Calculated properties

C8H16Br4S4Sn (Cmcm) by r²SCAN+rVV10 -> occupation n_3p per S atom 4.1, occupation n_4p per Br atom 5.4, occupied Br 4p band centre relative to the VBM -1.75 eV
Ca2Zn7 (R-3m) by DFT (r2SCAN) -> unscreened Drude plasma frequency ħω_p 4.76 eV, lowest of the three principal unscreened plasma energies 3.75 eV, first (lowest) plasmon energy 11.70 eV, quasi-static Q_LSPR (−ε_1/ε_2) at 633 nm 0.85, percentage of solar radiation absorbed by an opaque slab 28 %, daylight transmittance of a 10 nm film 27 %
ZrCu2SeS2 (C2/m) by DFT (r2SCAN) -> occupied S 3p band centre relative to the VBM -3.59 eV
Ga3Sc10Te3 (P-62m) by DFT (r2SCAN) (remark: metallic, and in good metals electrons carry most of the heat) -> B/G 1.55, compressional wave velocity 5.42 km/s, transverse elastic wave velocity v_t 3.19 km/s, mean sound velocity v_m 3.54 km/s, Debye temperature θ_D 378 K, glass limit of κ_lat 0.84 W/(m K)
VSbTe4 (C2/m) by r²SCAN+rVV10 -> average volume per atom 30.0 Å³/atom
CaCu2Ga2 (P4/nmm) by DFT (r2SCAN) -> calcium electric field gradient (V_zz) 0.72 ×10²¹ V/m², η_Q(Ca) 0.00, magnitude of e²qQ/h at the Ca site 0.707 MHz, highest Ca NQR frequency 0.152 MHz
InBe2NaF8 (C2/m) by DFT (r2SCAN) -> average volume per atom 12.9 Å³/atom
KUO5P (C2/c) by r²SCAN+U -> shortest P–O bond length 1.55 Å, shortest U–O bond length 2.10 Å, shortest K–O bond length 2.56 Å
InKBr3 (P-3) by r²SCAN+rVV10 -> elastic constant C11 27.3 GPa, elastic constant C12 11.6 GPa, elastic constant C13 11.5 GPa, elastic constant C33 29.3 GPa, elastic constant C44 8.4 GPa, elastic constant C14 2.6 GPa
C26H42N4 (P-1) by r²SCAN+rVV10 -> shear modulus of elasticity 5.4 GPa, Young's modulus of elasticity 14.1 GPa, Poisson ratio 0.31, density 1.23 g/cm³, inverse volume compressibility 11.6 GPa, universal elastic anisotropy index 1.8
Ba3Pb2B3O9Cl (C2221) by r²SCAN shifted to the HSE06 gap -> long-wavelength refractive index 1.90, electronic dielectric constant 3.60, RI at 589 nm 1.94, birefringence in the long-wavelength limit 0.015, birefringence (λ = 589 nm) 0.015, V-number 30
Rb2Np2Se5 (Cmce) by r²SCAN+rVV10 -> m(Np) 3.14 μB
Au2YLaSi2 (P-3m1) by DFT (r2SCAN) (remark: metallic, and in good metals electrons carry most of the heat) -> B/G 1.96, compressional wave velocity 4.45 km/s, transverse elastic wave velocity v_t 2.45 km/s, mean sound velocity v_m 2.73 km/s, Debye temperature θ_D 290 K, glass limit of κ_lat 0.66 W/(m K)
PaFeCsO5 (C2/c) by hybrid DFT (HSE06) -> computed E_gap 1.68 eV
Sr2CaPd4Sb3 (P-4m2) by DFT (r2SCAN) -> Sr 4d contribution to N(E_F) in states per eV per Sr atom 0.41, Ca 3d contribution to N(E_F) in states per eV per Ca atom 0.22, Pd 4d contribution to N(E_F) in states per eV per Pd atom 0.31, Sb 5s contribution to N(E_F) in states per eV per Sb atom 0.041, Sb 5p contribution to N(E_F) in states per eV per Sb atom 0.55
ordered GdI0.5Cl2.5 (Pm) by r²SCAN+rVV10 -> magnetic moment 1.75 Bohr magnetons per atom